Simulation summary

Crystal & Case & Functional & Remark & log10 A (s⁻¹), reaction from the adsorbed state, 250 °C & log10 of the surface reaction rate constant relative to the adsorbed state, k in s⁻¹, T = 250 °C \\
\hline
W(110) (clean surface) & reaction [C4H9S]* + HfCp2Me2 → Me* + [C4H9S]Hf(C5H5)2Me (HfCp2Me2 = bis(cyclopentadienyl)dimethylhafnium) at a full inhibitor layer of butanethiol (bound by BuSH → C4H9S* + ½ H2; 6.1 per nm²), less one molecule per cell,, 1.48 nm² supercell, gas pressure 10 Pa & transition-state theory on r2SCAN+rVV10 & not checked against measurements; from a constrained structure, not a true saddle; the reference layer relaxed to a lower form; with estimated vibrations & 10.0 & -34.1 \\
bare Cu(111) & reaction [C8H20NSi]* + HfCl4 → Cl* + [C8H20NSi]HfCl3* at a full inhibitor layer of butyl(dimethylamino)dimethylsilane (bound by SiMe2(nBu)(NMe2) → SiC8H20N* + ½ H2; 1.3 per nm²), 1.48 nm² cell, gas at 10 Pa & transition-state theory on r2SCAN+rVV10 & not checked against measurements; with estimated vibrations & 12.7 & 2.1 \\
bare TiN(100) & reaction Ru(EtCp)(NC4H4) → Ru(NC4H4)* + EtCp* (Ru(EtCp)(NC4H4) = (ethylcyclopentadienyl)(pyrrolyl)ruthenium), 1.16 nm² cell, gas at 10 Pa & transition-state theory on r2SCAN+rVV10 & this method missed its lab check on sticking probabilities; a lower, reacted state exists; crowded by its periodic images; with estimated vibrations & 13.4 & -1.7 \\